Simulation summary

formula & system & functional & remark & log10 of the reaction probability per collision from the gas (300 °C, if the layer doesn't block it) \\
\hline
reaction Rh(C2H4)2(Cp)* → Rh(C2H4)(Cp)* + C2H4* on Rh(111) precovered with 5.1 H per nm² & 1.57 nm² cell & harmonic transition-state theory on rev-vdW-DF2 & this method missed its lab check on clean surfaces' barriers; a lower path, on which other bonds change too, may exist; any barrier to entering the layer is left out; only an estimate, as no saddle converged; may be too fast, as any rise to the separated fragments isn't counted & -0.5 \\
the reaction H2O* → OH* + H* on Mo(110) precovered with 10.7 O per nm² & 1.12 nm² cell & harmonic transition-state theory on optB88-vdW//rev-vdW-DF2 & the same calculation in rev-vdW-DF2 missed its lab check on clean surfaces' barriers; the layer has a lower arrangement that the search missed; counts from the reactant's rearranged layer; any barrier to entering the layer is left out & -2.7 \\
loss of one H atom from adsorbed NH$_{3}$ to the Ru(10$\bar{1}$5) surface, leaving NH$_{2}$* and H*, at a C$_{2}$H$_{5}$ precoverage of 5.9 per nm² & 1.35 nm² cell & harmonic transition-state theory on rev-vdW-DF2 & this method missed its lab check on clean surfaces' barriers; the layer has a lower arrangement that the search missed; the layer rearranges into a higher form than its reference, and a lower one may exist; the search may have missed a lower arrangement of the layer; any barrier to entering the layer is left out & -3.4 \\